DFT results

Within r2SCAN+rVV10, the etch step (*NH)2(*O)SiF + H(g) → (*NH)(*O)SiHF + *NH• (H• breaking the Si-N back bond, from the Si side; NH in place of two of the site's O neighbours) on α-cristobalite SiO2(101) with 4.9 single silanols per nm² (1.63 nm² cell) (remark: not checked against measurements; the product is barely a minimum) is found to have a product energy with respect to the separated reactants of 1.10 eV.
a free-standing Hf₀.₅Zr₀.₅O₂ slab (parent phase: polar orthorhombic Pca21, orientation: (011), cation layers: 3) (polar axis: c, ordering: alternate Hf and Zr planes, adsorbates: none, face labels: by as-cut polarization) was studied in r2SCAN+rVV10 (remark: not checked against measurements; the film left that phase as it relaxed, and what it became depends on the search), where its effective coordination number (ECoN) of cation layer 1 from the positive polar face equals 4.7, its effective coordination number (ECoN) of cation layer 2 from the positive polar face equals 5.3 and its effective coordination number (ECoN) of cation layer 3 from the positive polar face equals 4.9.
Within HSE, polar orthorhombic (Pca21) ZrO2 with Zn on 9.38% of the cation sites and compensating vacancies on 4.69% of the O sites (stress-free, one quasi-random Zr29Zn3O61 cell) (remark: not checked against measurements) is found to have an a-axis lattice constant of 5.242 Å, a cell length b of 5.049 Å and a c of 5.109 Å.
S on O's site in monoclinic HfO2 (P21/c) (charge -1, spin 1/2, on the O site with 3 Hf at a mean 2.08 Å, about C1 symmetry, nucleus: S with 3 Hf at 2.37 to 2.52 Å and 2 O at 2.66 to 2.70 Å, part of the defect, 2.39 Å from the atom with the most spin) was studied in HSE (remark: the isotropic part lacks core polarization), where its A_iso(³³S) equals -3.72 MHz and its ³³S axial hyperfine coupling constant b (where A∥ = a + 2b) equals -0.21 MHz.
Within r²SCAN, a Zn atom (bonded to 5 O; to 4 O without the defect; 3.70 Å from the defect) at an O vacancy (charge +2; the missing O was bonded to 1 In and 2 Ga; nearest metals Ga at 1.6 Å, Ga at 2.1 Å, In at 2.3 Å, In at 3.3 Å and Zn at 3.6 Å) in a-InGaZnO₄ (cooling rate 270 K/ps) (remark: not checked against measurements; a learned potential made the glass; includes a lasting rearrangement of the glass; without the cell's charged background, about 0.2 eV higher per unit of positive charge; with the core hole its sign may differ) is found to have a Zn 1s BE shift (initial state only) vs. mean Zn BE of the defect-free film of 0.00 eV and a change in the atom's initial-state Zn 1s binding energy on introducing the defect of -0.03 eV.
The mean line of the regular O atoms inside the amorphous SiO2 in a stack of a-SiO₂/(010) β-Ga₂O₃ heterostructure was studied in HSE06 ΔSCF (remark: one small model of the interface; includes this model's interface dipole), where its core-level O 1s binding energy (from the valence band maximum of β-Ga2O3, calibrated to one measured line) equals 528.89 eV.
the reaction Al(Me-amd)* → Al* + Me-amd* on Al-terminated θ-CuAl2(001) precovered with 10.9 Al per nm² (1.46 nm² cell, Me-amd: N,N'-dimethylacetamidinate) was studied in RPBE//rev-vdW-DF2 (remark: an adsorbed state may be short-lived; the saddle has no imaginary mode on a rigid slab; the surface itself rearranges), where its Ea,rev (from separately adsorbed products) equals 0.72 eV.
Within r2SCAN+rVV10, the reaction AlMe2* → AlMe* + Me* (further dissociation; following AlMe3 → AlMe2* + Me*; the grafted Al is bonded to three Ru of the surface) on clean ruthenium (0001) surface (periodic surface cell, 1.01 nm²) (remark: not checked against measurements; a higher saddle may lie on the way; a ligand had already left the adsorbed group, unlike in the equation; the starting fragment isn't quite the equation's; the surface rearranged as it relaxed) is found to have an activation energy barrier (Ea) of 0.91 eV.
N(CH₃)₂ ligand dissociation on Al/Sc-terminated Al₃Sc(111) (Al(N(CH₃)₂)I* → AlI* + N(CH₃)₂*) was studied in harmonic transition-state theory on rev-vdW-DF2 (remark: this method missed its lab check on barriers), where its 200 °C forward rate constant, log10(k/s⁻¹) equals 6.2, its 300 °C forward rate constant, log10(k/s⁻¹) equals 7.5, its 400 °C forward rate constant, log10(k/s⁻¹) equals 8.4 and its lg(k_rev/s⁻¹) at 300 °C, site-normalised, unit coverages equals 10.5.
the gas-phase ion-pair formation e⁻ + GeH2FCl → GeHFCl⁺ + H⁻ + e⁻ was studied in B2GP-PLYP-D3(BJ)//ωB97X-D3(BJ) (remark: not checked against measurements), where its reaction threshold energy from thermochemistry at 0 K equals 11.40 eV.
Si–O scission (cluster: Si(CH₃)(OH)₂-OSiH₃, model for: low-k OSG, etchant: H₃PO₄, solvent: water) (3 additional explicit water molecules, 1 M etchant, associative mechanism) was studied in LC-ωPBE-D3(BJ)/SMD//B3LYP-D4 (remark: this method missed its lab check), where its ΔG(separated reactants → reactant complex) at 25 °C equals 21.8 kJ/mol, its ΔG of TS1 for Si-O bond formation at 25 °C with respect to the separate reactants equals 76.4 kJ/mol, its free energy of the adduct intermediate relative to the isolated reactants at 25 °C equals 70.0 kJ/mol, its ΔG_TS2 (Si-O breaking + H transfer, T = 25 °C, relative to the free reactants) equals 83.1 kJ/mol and its relative free energy of the product complex (PC) at 25 °C, with the sum of the isolated reactants set to zero equals 21.5 kJ/mol.
Within r2SCAN+rVV10, H2 adsorbed on a full inhibitor layer of acetylacetone (enol) (bound by Hacac → C5H7O2* + ½ H2; 2.7 per nm²) on W(110) (clean surface) (simulation cell cross-section 1.48 nm²) is found to have a min. d(H···H) between adsorbate and surface of 2.58 Å and a net Bader charge on the adsorbed molecule of 0.00 e.
Within r2SCAN+rVV10, the reaction Si-O + H2O → Si-OH + H-O of one molecule with one Si-O bond in amorphous CaMgSi2O6 (at one 1.59 Å bond picked as typical, with the attacked Si bonded to 4 O, and the leaving O to 1 Si and 2 Ca at angles of 129° and 130° to the bond, at the transition state) (remark: a learned potential made the glass; other bonds change too; the highest of 2 saddles; the attacked bond doesn't fully break; a higher saddle may lie on the way) is found to have an imaginary wavenumber ν̃‡ with the spectator glass atoms fixed of 375 1/cm, a Si(attacked)–O(leaving) distance of 1.57 Å, a r(Si_attacked–O_molecule) of 3.43 Å, a separation between the incoming molecule's O and the transferred H of 1.35 Å and an interatomic distance between the departing O and the migrating H of 2.37 Å.
an O vacancy near the amorphous Al₂O₃/β-Ga₂O₃(2̄01) interface (1.1 Å into the amorphous Al2O3 from interface 1, total charge 0, reaction: the O vacancy + H2 → 2 H on its cations) was studied in RPBE (remark: one path at one site in one model; not checked against measurements), where its initial-state energy relative to the isolated neutral site and gas-phase H₂ equals 1.88 eV, its ETS relative to neutral site + H₂(g) equals 2.35 eV and its formation energy of the final state from the neutral site and gas-phase H₂ equals 0.02 eV.
Within HSE06 + Boltzmann transport with a constant mean free path, hexagonal YPdAl (P6̄2m) (after r2SCAN structural relaxation) (remark: the same calculation in r2SCAN missed its lab check; may not be converged; so anisotropic that a polycrystal's value can lie far from the mean) is found to have a 295 K Hall concentration (unsigned, from the mean Hall coefficient) of 7.64 ×10²² cm⁻³ and a Hall-effect mobility at 295 K per nm of carrier mean free path of 0.632 cm²/(V s).
A W_Zr center in monoclinic zirconium oxide (P2₁/c) (μ_tot(q = +1) = 1 μB, μ_tot(q = 0) = 2 μB) was studied in HISS + one-dimensional multiphonon theory with HSE06 coupling (remark: from an extrapolated curve; other routes probably dominate; such values missed their lab check badly, and real capture can be far faster), where its direct multiphonon electron capture cross-section at 300 K, charge state +1 equals 3.2e-17 cm².
Within scalar-relativistic Hartree-Fock, the cadmium–tin neutral-atom pair in isolation (lowest electronic state found, relative to the separated-atom limit) (remark: not checked against measurements) is found to have a pair interaction energy at an interatomic distance of 2.4 Å of 0.660 eV and a pair interaction energy at an interatomic distance of 2.6 Å of 0.080 eV.
Within ωB97M-V//ωB97X-D3(BJ), the gas-phase dissociative electron attachment e⁻ + AuMe(PF3) → AuMe + PF3⁻ (remark: not checked against measurements) is found to have a reaction threshold energy from thermochemistry at 0 K of 1.80 eV.
Within HISS, a N_Al center in 2H-aluminium nitride (M_tot = 1 μ_B at q = +3, M_tot = 0 μ_B at q = +2, metastable state at q = +2) (remark: such values missed their lab check) is found to have a structural relaxation energy of the q = +3 state from the atomic positions of the q = +2 state of 0.94 eV, a Huang–Rhys factor on the q = +3 potential energy surface, starting from the q = +2 structure of 14, an accepting-mode phonon energy ħΩ for charge state +3, along the +3/+2 configuration coordinate of 59 meV, a structural relaxation energy of the q = +2 state from the atomic positions of the q = +3 state of 0.96 eV, a Huang–Rhys factor on the q = +2 potential energy surface, starting from the q = +3 structure of 14 and an accepting-mode phonon energy ħΩ for charge state +2, along the +3/+2 configuration coordinate of 62 meV.
A Mo atom (in ClMo; bonded to Cl, and to 4 Mo of the surface) of reacted MoCl5 (split into ClMo (on Mo) and 4 × Cl (on Mo)) on bare Mo(110) (coverage 0.89 per nm²) was studied in RPBE ΔSCF on r2SCAN+rVV10 geometries (remark: not checked against measurements; other products may be lower; less sure for a transition metal in a compound), where its Mo 3d5/2 binding energy plus the adsorbate-free surface's work function minus the 3d5/2 binding energy of Mo bonded to 6 C in gaseous molybdenum hexacarbonyl equals -2.92 eV.
The reaction Si-O + NH3 → Si-NH2 + H-O of one molecule with one Si-O bond in a-Si₄O₅N₂ (for one representative 1.61 Å Si–O bond, attacked Si coordinated by 3 O and 1 N, leaving O by 2 Si, Si–O–Si angle 131°) was studied in rev-vdW-DF2 on r2SCAN+rVV10 geometries (remark: barely checked against measurements; a learned potential made the glass; probably about 0.2 eV too low, to judge by coupled cluster on molecules; the attacked bond doesn't fully break), where its relative TS energy ΔETS (w.r.t. the gas-phase reactant and guest-free glass) equals 2.03 eV and its energy barrier relative to the most stable pre-reaction complex at the bond equals 1.75 eV.
an isolated pair of neutral Si and Fe atoms (lowest electronic state found, relative to the separate atoms) was studied in scalar-relativistic r2SCAN (remark: not checked against measurements), where its pair interaction energy at an interatomic distance of 1.1 Å equals 33.59 eV, its pair interaction energy at an interatomic distance of 1.2 Å equals 20.64 eV, its pair interaction energy at an interatomic distance of 1.3 Å equals 12.32 eV, its pair interaction energy at an interatomic distance of 1.4 Å equals 6.921 eV, its pair interaction energy at an interatomic distance of 1.5 Å equals 3.371 eV and its pair interaction energy at an interatomic distance of 1.6 Å equals 1.040 eV.
Ir3Si (I4/mcm) was studied in optB88-vdW//rev-vdW-DF2, where its enthalpy of formation at 298 K (harmonic approximation) equals -0.315 eV atom⁻¹.
Within PBEsol on rescaled r2SCAN geometries, an isolated 3.11 nm thick (111) slab of iridium (Ir) (Fm3̄m) (thickness: 14 atomic layers, top-side adsorbate: ordered O at 7.8 atoms/nm², temperature: 300 K, transport direction: [12̄1]) (remark: not checked against measurements) is found to have a ballistic Landauer conductance per unit width at μ − EF = -0.2 eV of 59.0 G₀/nm, a ballistic Landauer conductance per unit width at μ − EF = -0.1 eV of 59.3 G₀/nm, a ballistic Landauer conductance per unit width at μ − EF = +0.1 eV of 58.2 G₀/nm and a ballistic Landauer conductance per unit width at μ − EF = +0.2 eV of 58.5 G₀/nm.
Within r²SCAN, oxygen vacancy near the GeO₂/Ge(001) interface (0.1 Å into a-GeO₂ from interface 2, 2 Ge neighbors, EF = E_VBM(Ge), O₂ molecule reference) (remark: one site in one model; not checked against measurements) is found to have a formation energy (q = 0) of 2.80 eV, a formation energy (q = -1) of 4.34 eV and a formation energy (q = -2) of 4.73 eV.
Within DD-r2SCAN, a Pd_Mg center in periclase (magnesium monoxide) (ground-state structure at each charge state q) (remark: the supercell may bias an open shell's anisotropy; not checked against measurements) is found to have a minimum dE_f/dε over defect orientations for biaxial tensile strain in the (001) plane, q = +1, EF at the VBM of -86 meV/%, a (dE_f/dε_∥)_max over orientations, (001) biaxial strain, tension positive, q = +1, EF = E_VBM of 15 meV/%, a rate of change of the formation energy with uniaxial-stress tensile strain along [110], q = +1, Fermi energy at the valence band edge, lowest value over orientations of -40 meV/% and an upper limit over orientations of the formation energy vs. tensile strain slope, uniaxial stress along [110], charge +1, Fermi energy at the valence band edge of 7 meV/%.
Within PBE0-D3(BJ), the gas-phase reaction AlH2(nPr) → AlH3 + propene is found to have an absolute value of the TS imaginary frequency of 687 1/cm, a dTS(C-H), breaking bond of 1.751 Å, a dTS(Al-C), breaking bond of 2.123 Å and an Al-H distance of the forming bond at the TS of 1.660 Å.
Within r²SCAN, an O atom (bonded to 2 In and 2 Zn; 3.20 Å from the defect) at an O vacancy holding two H (charge +2; as one H on metal and a hydroxyl; the missing O was bonded to 2 In and 2 Zn; nearest metals In at 2.0 Å, Zn at 2.5 Å, In at 2.8 Å, Zn at 3.1 Å and Zn at 3.5 Å) in a-InGaZnO (In:Ga:Zn = 1:1:2) (remark: not checked against measurements; a learned potential made the glass; without the cell's charged background, about 0.2 eV higher per unit of positive charge; with the core hole its sign may differ) is found to have an O 1s BE shift (initial state only) vs. mean O BE of the defect-free film of 0.29 eV and a change in the atom's initial-state O 1s binding energy on introducing the defect of 0.10 eV.
the aqueous half-reaction [MoF2(OH)2(H2O)2] + e⁻ ⇌ [MoF2(OH)2(H2O)2]⁻ was studied in r2SCAN-D4/SMD//B3LYP-D4 with 12 explicit outer waters (remark: the method's mean absolute error on like measurements is 0.30 V), where its standard redox potential (vs. SHE) equals -0.50 V.
Within r2SCAN with HSE06 band edges, an In_Zr center in zirconium(IV) silicate (ZrSiO₄) (I4₁/amd) (using elemental reference phases for the atomic chemical potentials) (remark: not checked against measurements) is found to have a formation energy with the Fermi level at midgap of 6.37 eV and a stable charge state q at midgap EF of -1 e.
AlH₂(CH₃CH(CH₃)O)* decomposition to AlH₂* and CH₃CH(CH₃)O* on the aluminum-terminated (110) surface of Al₃Ti was studied in rev-vdW-DF2 (remark: this method puts whole depositions too far uphill), where its reaction energy for separately adsorbed reactants and products equals 0.41 eV.
Within scalar-relativistic r2SCAN, the lithium–iodine neutral-atom pair in isolation (lowest-energy state found, ratio of the interatomic potential to the unscreened nuclear repulsion) (remark: not checked against measurements) is found to have a screening function Φ(R = 1.4 Å) of 0.00467, a screening function Φ(R = 1.5 Å) of 0.00275, a screening function Φ(R = 1.6 Å) of 0.00116, a screening function Φ(R = 1.8 Å) of -0.00118 and a screening function Φ(R = 2 Å) of -0.00264.